With DFT (LDA), we obtain for WCa3N3 (0001) (space group P6_3/m) (12.5 Å film) a density of states within about 0.2 eV of the Fermi level of 0.346 states/eV per atom.

With r2SCAN+SOC, we obtain for AuNbZr2 (110) (space group P4/mmm) (9.7 Å film) a density of states within about 0.2 eV of the Fermi level of 1.132 states/eV per atom.

With DFT-PBEsol, we obtain for the (001) surface of CrAl12 (space group Im-3) (3.7 Å film) a density of states within about 0.2 eV of the Fermi level of 0.619 states/eV per atom, a spin polarisation near the Fermi level of -24.46 % and a largest spin moment on one atom of 2.550 μB.

With DFT-HSE06, we obtain for a film, in (100) orientation, of AlNiCoRu (about 7 Å thick) a density of states within about 0.2 eV of the Fermi level of 0.235 states/eV per atom, a spin polarisation near the Fermi level of 8.08 % and a largest spin moment on one atom of 1.999 μB.

With r2SCAN+SOC, we obtain for WNbSi2C4 (11-20) (space group P3m1) (4.7 Å film) a density of states within about 0.2 eV of the Fermi level of 0.201 states/eV per atom.

Calculations on Ga2Au8Sc (010) (space group P-1) (9.8 Å film) with DFT-HSE06 yield a density of states within about 0.2 eV of the Fermi level of 0.253 states/eV per atom.

With DFT-r2SCAN, we obtain for the (10-10) surface of Hf4In2BN (space group P-3m1) (11.5 Å film) a density of states within about 0.2 eV of the Fermi level of 0.556 states/eV per atom.

With DFT-PBEsol, we obtain for a film, in (100) orientation, of Al3ZnBa (about 13 Å thick, with Ga for the outermost Zn) a density of states within about 0.2 eV of the Fermi level of 0.420 states/eV per atom.